First-principles data

## Mo(CO)6 + O → Mo(CO)5 + CO2 reaction with all species adsorbed on Mo(321)
harmonic transition-state theory on RPBE//rev-vdW-DF2 results
remark: a lower path, on which other bonds change too, may exist
log10 of the forward rate constant in s⁻¹ (200 °C, per site at unit coverages): -11.9
log10 of the forward rate constant in s⁻¹ (300 °C, per site at unit coverages): -7.6
log10 of the forward rate constant in s⁻¹ (400 °C, per site at unit coverages): -4.6
log10 of the backward rate constant in s⁻¹ (300 °C, per site at unit coverages): -4.0

## CH3OH* → CH2OH* + H* on ethylbenzene-precovered Ru(0001) (1.3 molecules/nm²), 1.59 nm² cell, PhEt: ethylbenzene
harmonic transition-state theory on RPBE//rev-vdW-DF2 results
log10 of the forward rate constant in s⁻¹ (200 °C): 1.4
log10 of the forward rate constant in s⁻¹ (300 °C): 3.2
log10 of the forward rate constant in s⁻¹ (400 °C): 4.6
log10 of the backward rate constant in s⁻¹ (300 °C, per site at unit coverages): 4.5